Re on Ga's site in wurtzite GaN in P63mc (charge +1, spin 1/2, about Cs symmetry, nucleus: Ga with 4 N at 1.94 to 1.98 Å, 3.28 Å from the atom with the most spin, mean of 2 alike) was studied in HSE06, where its nuclear quadrupole coupling constant (NQCC) of gallium-69 equals 8.56 MHz, its asymmetry parameter η equals 0.27, its Voronoi spin population of the atom equals 0.006 electrons, its integrated s spin density inside the atomic PAW sphere equals 0.002 electrons, its net p-electron spin within the atom's projector augmented-wave sphere equals 0.004 electrons and its d-orbital spin population in the atom's PAW sphere equals 0.001 electrons.
Sr substituting for Ga in monoclinic Ga2O3 (charge 0, spin 1/2, on the Ga site with 6 O at a mean 2.00 Å, about C1 symmetry, nucleus: Ga with 6 O at 1.93 to 2.06 Å, 4.1 Å from the atom with the most spin) was studied in PBEsol on HSE06 geometries (remark: a lower, rearranged state exists), where its nuclear quadrupole coupling constant (NQCC) of gallium-69 equals 16.9 MHz and its Voronoi spin population of the atom equals 0.002 electrons.